| crystal | space group | system | method | remark | E_vac − E_VBM [eV] |
|---|---|---|---|---|---|
| TaInS₂Se₂ | Pm, no. 6 | free-standing 2D crystal, 2 layers | r2SCAN+rVV10 | doubtful | 5.88 |
| gallium(II) sulfide | - | tin-on-gallium substitution (SnGa) in a sheet, 1 in 18 | HSE03 | - | 4.38 |
| CdZn3O4 | P3m1 | (11-20) surface, 5.0 Å film | PBE | - | 5.88 |
| Pb5S3Se2 | Immm | (010) surface, 12.2 Å film | PBE | - | 4.48 |
| calcium iodide(001) surface | Pnnm, no. 58 | 6.8 Å film | PBEsol | - | 5.83 |
| ordered In₀.₂₅Ga₀.₂₅Al₀.₅P(112̄0) surface | R3m, no. 160 | 7.9 Å film | r2SCAN | - | 5.81 |
| lead bromide | Cmce, no. 64 | free-standing 2D crystal, 1 layer | r2SCAN | - | 7.34 |
| CdI2-type tin diselenide | - | free-standing 2D crystal, 1 layer | PBE+D3(BJ) | - | 5.96 |